First-principles data

Within r2SCAN+rVV10//rev-vdW-DF2, the reaction Ta(CH3O)5* → Ta(CH3O)4* + CH3O* on Al-terminated Al3Ta(110) precovered with 17.2 Al per nm² (1.86 nm² cell) (remark: the same calculation in rev-vdW-DF2 missed its lab check on clean surfaces' barriers; the barrier may be too high, as the path starts above the reactants' lowest state) is found to have an activation barrier from the adsorbed reactant of 0.83 eV and an energy of the transition state relative to the gas-phase reactant of -1.61 eV.

gaseous Si(CF3)Cl (name: chloro(trifluoromethyl)silicon) was studied in binary-encounter-Bethe (BEB) theory on Hartree-Fock orbitals with an ωB97M-V threshold (remark: not checked against measurements), where its total electron-impact ionization cross section at 10 eV equals 0.000573 Å², its total electron-impact ionization cross section at 12 eV equals 0.316 Å², its total electron-impact ionization cross section at 15 eV equals 0.966 Å², its total electron-impact ionization cross section at 20 eV equals 2.59 Å², its total electron-impact ionization cross section at 30 eV equals 5.64 Å² and its total electron-impact ionization cross section at 50 eV equals 8.64 Å².